Computed values

## monoclinic HfO2 (P21/c), Te on O's site, on the O site with 4 Hf neighbours at a mean 2.20 Å, net spin 1 μB at charge +5 and 0 μB at charge +4, in a metastable form at charge +4
DFT-HSE06 results
remark: it has rearranged away from the named sites; one charge is never the lowest (negative U); an unsure charge correction; such energies were too low in their lab check
vertical photoluminescence energy for electron capture at charge +5: 3.63 eV
E_abs for electron photoemission to the conduction band from q = +4 (vertical): 5.45 eV